Calculated properties

HSE06+SOC gives CdS/CdS1−xSex (x = 0.25), coherently strained to (001)-oriented InP a conduction band offset (second layer relative to the first layer) of -0.033 eV, a valence band offset (first layer relative to the second layer) of -0.211 eV, a calculated band gap Eg of the first layer of 2.092 eV and a calculated band gap Eg of the second layer of 1.848 eV.

r2SCAN+rVV10 with HSE06 band edges gives P-3m1 SrZn2P2(0001) on C2/c Y2SiO5(10-1) a valence band offset (film relative to the substrate) of 3.60 eV and a conduction band offset (film relative to the substrate) of -1.51 eV.

r2SCAN+rVV10 gives Ag(001)/YTaO4(010) an equilibrium interface separation deq of 2.32 Å.

r2SCAN predicts that CuTa on amorphous HfO2 (remark: a learned potential made the glass) has a vacuum work function of the electrode cleaved from the insulator of 4.049 eV and a work of separation W_sep without relaxation of 2.106 J/m^2.